First-principles data

When the etch step (*O)SiF3 + HF(g) + H2O(g) → *OH + H2O(g) + SiF4(g) (HF breaking the last Si-O back bond, with H2O as the proton's relay; once the site has reacted with 1 HF) on α-quartz SiO2(0001) with 9.7 F per nm² (1.44 nm² cell) is calculated with r2SCAN+rVV10 (remark: one edge is a state of the slab's back), the highest occupied level of the slab (before the step, relative to vacuum) is -9.24 eV, the lowest unoccupied level of the slab (before the step, relative to vacuum) is -2.68 eV, the highest occupied level of the slab (after the step, with any gaseous product gone, relative to vacuum) is -9.00 eV and the lowest unoccupied level of the slab (after the step, with any gaseous product gone, relative to vacuum) is -2.51 eV.
We ran r2SCAN+rVV10 on the etch step (*N)3Si(NH2) + HF(g) + H2O(g) → (*N)2SiF(NH2) + *NH + H2O(g) (HF breaking the Si-N back bond, with H2O as the proton's relay) on Si3N4 (amorphous, surface NH2: 4.3 nm⁻², surface NH: 4.3 nm⁻²) (initial d(Si-N) = 1.73, 1.73, 1.79, 1.79 Å at the reacting Si, 1.79 Å bond broken, cell area 1.16 nm²) (remark: its edge-sharing tetrahedra may be unusually reactive; one patch of a glass that a learned potential made; one site of one small amorphous model; the surface is metastable, as it has a lower form) and found that its highest occupied level of the slab (after the step, with any gaseous product gone, relative to vacuum) is -4.75 eV, its lowest unoccupied level of the slab (after the step, with any gaseous product gone, relative to vacuum) is -0.94 eV and its change in the cell's outward dipole (after the step, with any gaseous product gone, from the surface before the step) is -0.14 e Å.
We ran r2SCAN+rVV10 on the etch step (*Si)GeH(OH)2 + HCl(g) → *SiH + GeHCl(OH)2(g) (HCl breaking the last Ge-Si back bond) on Si(111), with one H on each top Si atom (1.15 nm² cell) (remark: its k-points omit Γ, so the gap may be too wide) and found that its highest occupied level of the slab (before the step, relative to vacuum) is -5.11 eV, its lowest unoccupied level of the slab (before the step, relative to vacuum) is -3.68 eV and its highest occupied level of the slab (after the step, with any gaseous product gone, relative to vacuum) is -5.05 eV.
We ran r2SCAN+rVV10 on fluorinated HfO2(001) (monoclinic), 7.6 bridging F nm⁻², after adsorption of 0.9 HF nm⁻² (1.05 nm^2 surface supercell) (remark: the starting surface has a lower form) and found that its highest occupied level of the slab (relative to vacuum) is -8.12 eV and its lowest unoccupied level of the slab (relative to vacuum) is -3.34 eV.
We ran r2SCAN+rVV10 on the reaction SnCl2(g) + H* → SnHCl2* (insertion in a surface bond) at a surface Ge atom next to Si on (2×1) phase of H-capped Si(001) (slab area 2.36 nm² per cell) (remark: its k-points omit Γ, so the gap may be too wide) and found that its highest occupied level of the slab (before the step, relative to vacuum) is -5.38 eV and its lowest unoccupied level of the slab (before the step, relative to vacuum) is -3.39 eV.
We ran r2SCAN+rVV10 on 1L MoS2, oxygen-for-sulfur substitution, 5.7 atoms/nm² (1.40 nm^2 surface supercell) and found that its highest occupied level of the slab (relative to vacuum) is -6.11 eV and its lowest unoccupied level of the slab (relative to vacuum) is -5.27 eV.